PBEsol on r2SCAN+rVV10 geometries predicts that an unsupported (100) nanosheet comprising 8 cationic layers of t-Hf0.5Zr0.5O2 (P42/nmc) (indexed on a 3.6 × 3.6 × 5.2 Å cell, Hf and Zr in alternate planes, with 3 HF taken up on each face per 37 Å² cell) (remark: not checked against measurements) has a ΔE_bulk of the parent phase relative to the m-phase (P21/c) of 106.7 meV per cation.
r2SCAN on r2SCAN+rVV10 geometries gives a free-standing (100) slab of cubic (Fm-3m) HfO2 with 6 cation layers (with 2 H2O taken up on each face per 25 Å² cell) (remark: not checked against measurements) a ΔE_bulk of the parent phase relative to the m-phase (P21/c) of 233.2 meV per cation.
r2SCAN+rVV10 predicts that an unsupported 6-cation-layer (011) slab cleaved from ferroelectric o-ZrO2 (Pca21) (polar axis c, bare) (remark: not checked against measurements) has a ΔE_bulk of the parent phase relative to the m-phase (P21/c) of 34.8 meV per cation.